{"compound": "bridgmanite (MgSiO3)", "space_group": "Pnma", "system": "Pt substituting for Mg, 1 in 8", "method": "WC", "total spin moment per cell [μB]": 2, "highest spin magnetic moment among all atomic sites [μB]": 1.283}
{"compound": "NaCl-type MgSe", "system": "antimony substituting for magnesium (Sb_Mg), sublattice concentration 1/27", "method": "BEEF-vdW", "remark": "doubtful", "total spin moment per cell [μB]": 0.499, "highest spin magnetic moment among all atomic sites [μB]": 0.092}
{"compound": "LaO12Sb5", "space_group": "R-3m", "system": "lead substituting for antimony (Pb_Sb) (6-fold site), sublattice concentration 1/10", "method": "DFT (PBEsol)", "total spin moment per cell [μB]": 0.903, "highest spin magnetic moment among all atomic sites [μB]": 0.057}
{"compound": "In5Ga3Te4Se4", "space_group": "Pm", "system": "Br substituting for Te (site 4 of 4), 1 in 8", "method": "r2SCAN+D3(BJ)", "remark": "doubtful: the moment doesn't fit the electron count, so bands are partly filled on this k-mesh", "total spin moment per cell [μB]": 0.557, "highest spin magnetic moment among all atomic sites [μB]": 0.069}
{"compound": "Bi2S4Sr", "space_group": "Cmcm", "system": "arsenic substituting for sulfur (As_S) (next to 4 Bi), x_As = 12.5%", "method": "WC", "total spin moment per cell [μB]": 0.946, "highest spin magnetic moment among all atomic sites [μB]": 0.428}
{"compound": "AlAsSZn", "space_group": "R3m", "system": "cadmium substituting for aluminum (Cd_Al), sublattice concentration 1/16", "method": "r2SCAN meta-GGA", "remark": "doubtful: the moment doesn't fit the electron count, so bands are partly filled on this k-mesh", "total spin moment per cell [μB]": 0.500, "highest spin magnetic moment among all atomic sites [μB]": 0.051}
{"compound": "kyanite (Al2O5Si)", "space_group": "P-1", "system": "manganese substituting for aluminum (Mn_Al) (site 4 of 4), sublattice concentration 1/8", "method": "optB88-vdW", "total spin moment per cell [μB]": 4, "highest spin magnetic moment among all atomic sites [μB]": 3.521}
{"compound": "wolframite-type ScTaO4", "space_group": "P2/c", "system": "Gd substituting for Sc, 1 in 4", "method": "vdW-DF-cx+U", "total spin moment per cell [μB]": 7, "highest spin magnetic moment among all atomic sites [μB]": 6.839}
{"compound": "Sc7AlN8", "space_group": "P2/m", "system": "neutral Sc vacancy (site 1 of 5), 32-atom cell", "method": "HSE06 hybrid DFT", "remark": "doubtful", "total spin moment per cell [μB]": 0.250, "highest spin magnetic moment among all atomic sites [μB]": 0.272}
{"compound": "F4Pd", "space_group": "I41md", "system": "iridium substituting for palladium (Ir_Pd), sublattice concentration 1/8", "method": "r2SCAN meta-GGA", "total spin moment per cell [μB]": 1, "highest spin magnetic moment among all atomic sites [μB]": 0.624}
{"compound": "F6HfMn", "space_group": "R-3", "system": "lutetium substituting for hafnium (Lu_Hf), sublattice concentration 1/4", "method": "DFT (PBEsol)", "total spin moment per cell [μB]": 19, "highest spin magnetic moment among all atomic sites [μB]": 4.359}
{"compound": "alpha-O3W", "space_group": "P4/ncc", "system": "erbium substituting for tungsten (Er_W), x_Er = 25%", "method": "r2SCAN meta-GGA", "total spin moment per cell [μB]": 6, "highest spin magnetic moment among all atomic sites [μB]": 3.258}
{"compound": "FeNaO2", "space_group": "Pc", "system": "tin substituting for iron (Sn_Fe), sublattice concentration 1/8", "method": "r2SCAN meta-GGA", "total spin moment per cell [μB]": 4, "highest spin magnetic moment among all atomic sites [μB]": 3.685}
{"compound": "AlAs5In6P2", "space_group": "Cm", "system": "neutral antisite aluminum on the phosphorus sublattice (Al_P) (next to 4 In), 42-atom supercell", "method": "DFT (PBEsol)", "remark": "doubtful: the moment doesn't fit the electron count, so bands are partly filled on this k-mesh", "total spin moment per cell [μB]": 0.997, "highest spin magnetic moment among all atomic sites [μB]": 0.141}
{"compound": "SSeSn", "system": "arsenic substituting for sulfur (As_S) in a sheet, sublattice concentration 1/12", "method": "r2SCAN meta-GGA", "total spin moment per cell [μB]": 1, "highest spin magnetic moment among all atomic sites [μB]": 0.344}
{"compound": "Cr2MnV", "space_group": "I4/mmm", "system": "nickel substituting for manganese (Ni_Mn), sublattice concentration 1/8", "method": "DFT (PBEsol)", "remark": "doubtful", "total spin moment per cell [μB]": 0.840}